DFT results

At the HSE06 level, monoclinic (P21/c) ZrO2 with La on 6.25% of the cation sites, compensating vacancies on 1.56% of the O sites and uncompensated vacancies on 3.12% of the O sites (stress-free, one quasi-random Zr30La2O61 cell) (remark: not checked against measurements) shows a theoretical electronic band gap (counting any defect levels) of 1.3 eV.

At the HSE06 on r2SCAN+rVV10 geometries level, 1L-WS2/1L-MoS2/1L-WS2 (AbA BaB AbA) (bottom-up stacking notation, uppercase anions, strained into a commensurate 1×1 cell) (remark: not checked against measurements) shows a theoretical electronic band gap of 1.5 eV.